First-principles data

## α-cristobalite SiO2(101) surface with 4.9 single silanol groups/nm², reaction O-AlMeCl* + H2O2 → O-AlCl(OOH)* + CH4 (co-reactant's ligand exchange; following O-H* + AlMe2Cl → O-AlMeCl* + CH4; the grafted Al is bonded to one O and one OH of the surface), lateral cell size 1.63 nm²
transition-state theory on HSE06-D3(BJ)//r²SCAN+rVV10 with a CCSD(T) cluster correction results
remark: r2SCAN+rVV10 missed its lab check on barriers
log10 of the rate constant of crossing the barrier in s⁻¹ (from the adsorbed state, 300 °C): 2.1
log10 of the rate constant of crossing the barrier in s⁻¹ (from the adsorbed state, 400 °C): 3.6